We ran r2SCAN on Ga4SbAs3 [P63mc] and found that its V/N is 24 Å^3/atom.